| formula | symmetry | method | remark | result |
|---|---|---|---|---|
| Cs2Ce2CrSe6 | C2/m | r2SCAN+rVV10 | - | band centre from the Fermi level (filled shells, Cr 3d) -2.34 eV; electrons per atom (filled shells, Se 4p) 4.7; band centre from the Fermi level (filled shells, Se 4p) -2.26 eV |
| CaAl4S7 | Pmn21 | r²SCAN | - | volume 23.3 Å³/atom |
| ScFeTlCl$_{6}$ | C2 | r2SCAN+U+rVV10 | - | field gradient Vzz (Tl) -4.90 ×10²¹ V/m²; field gradient's asymmetry (Tl) 0.12; field gradient Vzz (Fe) 20.3 ×10²¹ V/m²; field gradient's asymmetry (Fe) 0.09; field gradient Vzz (Sc) -0.21 ×10²¹ V/m²; field gradient's asymmetry (Sc) 0.82 |
| CoWP | P$\bar{6}$2m | r²SCAN | - | nearest neighbours (Co–P) 2.16 Å; nearest neighbours (W–P) 2.35 Å |
| CsPuP$_{2}$O$_{8}$ | P$\bar{3}$ | r2SCAN+U | - | formation energy -2.67 eV/atom |
| SnTl$_{2}$K$_{2}$Cl$_{6}$ | C2/m | HSE | - | calculated least direct gap 3.62 eV; calculated band gap with spin-orbit coupling 3.26 eV; calculated least direct gap with spin-orbit coupling 3.40 eV |
| Ir$_{2}$Ni$_{2}$W$_{3}$ | Cmmm | r²SCAN | metallic, and in good metals electrons carry most of the heat | bulk over shear modulus 2.10; longitudinal sound speed 5.40 km/s; transverse sound speed 2.91 km/s; mean sound speed 3.25 km/s; Debye temperature 405 K; minimum lattice thermal conductivity 1.1 W/(m K) |
| PuNiBa$_{2}$O$_{6}$ | Fm$\bar{3}$m | r2SCAN+U shifted to the HSE06 gap | - | refractive index at long wavelengths 2.23; electronic permittivity 4.98; refractive index at 589 nm 2.33; onset of direct absorption at 1 per μm 2.75 eV; calculated onset above band gap 0.26 eV; onset of direct absorption at 10 per μm 3.93 eV |